Q: What does r²SCAN+rVV10 give for the band of the symmetric Mo-Cl stretch of Cl bonded to Mo (mixed with the motion of the slab's own bonds; one mode per cell) at the reacting site after the step Si-H* + MoCl5 → Si-MoCl4* + HCl on Si(100)-(2×1)-H phase with all dimers doubly occupied as H–Si–Si–H (lateral cell size 1.2 nm²) (remark: the product may have lower forms)?
A: The average length of the bonds undergoing the stretching vibration is 2.255 angstrom and the longitudinal Cartesian force constant between the bonded atoms is 13.0 eV/Å².

Task: estimate the rev-vdW-DF2 result for the band of the antisymmetric C-H stretch of CH2 bonded to two C (one mode per cell) at the reacting site after the step O-H* + Ru(EtCp)(dmpd) → O-Ru(EtCp)* + Hdmpd (dmpd = 2,4-dimethylpentadienyl) on (101)-oriented alpha-cristobalite SiO2 with 4.9 Q3 Si-OH surface sites per nm² (lateral cell size 1.6 nm²) (remark: the product may have lower forms).
Answer: average length of the bonds undergoing the stretching vibration 1.106 angstrom